DFT results

pristine cobalt (0001) substrate, surface Co atom (bonded to H and 9 Co; level with the adsorbate-free surface's top heavy atom; one of 3 alike) beside reacted SiH2I2 (split into SiH (on Co), H (on Co) and 2 × I (on Co)), at a coverage of 1.19/nm²
functional: PBEsol ΔSCF on r2SCAN+rVV10 geometries
remark: its lab check passed, but had no case like this; its calibration, in a metal, may not carry over; other products may be lower; about the mean of a spin-split line
binding energy Eb of the cobalt 2p3/2 level with respect to the Fermi energy after calibration to one experimental line: 778.17 eV

clean CoSi₂(111) surface with Si–Co–Si trilayer termination, surface Co atom (bonded to 7 Si, and to Hf of the adsorbate; 0.5 Å below the adsorbate-free surface's top heavy atom) beside intact adsorbed HfCl4, at a coverage of 0.91/nm²
functional: PBEsol ΔSCF on r2SCAN+rVV10 geometries
remark: its lab check passed, but had no case like this; its calibration, in a metal, may not carry over; at best metastable, as a reacted form is lower
binding energy Eb of the cobalt 2p3/2 level with respect to the Fermi energy after calibration to one experimental line: 778.74 eV